First-principles data

Crystal, System, Method, Quadrupole coupling constant CQ(²⁷Al) [MHz], Spin-up minus spin-down electron count in the atom's Voronoi cell [electrons]
α-Al2O3, "magnesium substitutional on aluminum, charge +1, spin 1, about C1 symmetry, nucleus: Al with 6 O at 1.83 to 1.99 Å, 6.31 Å from the atom with the most spin", PBEsol on HSE06 geometries, -2.93, -0.004